First-principles data

ordered Cd<sub>0.2</sub>Hg<sub>0.2</sub>Zn<sub>0.6</sub>S (R3m); PBEsol; formation energy per atom: -0.61 eV/atom
Zr<sub>4</sub>CN<sub>3</sub> (C2/m); PET-OMat-S (machine-learned potential); lowest optical phonon frequency at Γ (imaginary shown as negative): 147.0 1/cm
In<sub>4</sub>N<sub>3</sub>P (P-43m), neutral V<sub>P</sub> defect, 32-atom simulation cell, with respect to the elemental phases; r²SCAN+D4; ΔE<sub>f</sub>: 1.34 eV
MgO (Fm-3m), neutral O vacancy, 32-atom cell, Mg-rich; PBE; ΔE<sub>f</sub>: 1.24 eV